Calculated properties

HISS gives a carbon dangling bond (C on a top-layer Si site, with three C neighbors) near the interface between SiO2 and the polar faces of 4H-SiC (model 4) (0.9 Å into the 4H-SiC from interface 1, the Si face, (0001), of 4H-SiC against SiO2, total charge +1, reaction: C-H + H on an anion → bare C + H2) (remark: one path at one site in one model; the reactants have a lower arrangement; the same calculation in HSE06 missed its lab check) an energy of the initial state relative to the neutral dangling bond alone, H2 in the gas and a hole at the valence edge of 4H-SiC of -2.75 eV.